Task: estimate the r2SCAN+rVV10 result for polar o-Hf0.5Zr0.5O2 with 18.8% of the cations replaced by Ho and 4.69% of the O sites left vacant as compensation (cell and ions relaxed to zero stress, single Hf13Zr13Ho6O61 SQS cell, single-domain state, 1 along the long axis, 3 along P measured from the fluorite phase) (remark: not checked against measurements; the polar phase is strongly distorted; a more distorted form of the stress-free polar phase is lower).
Answer: piezoelectric tensor component d31 4.6 pm/V, piezoelectric tensor component d32 -2.1 pm/V, piezoelectric tensor component d15 4.9 pm/V and piezoelectric tensor component d24 10.3 pm/V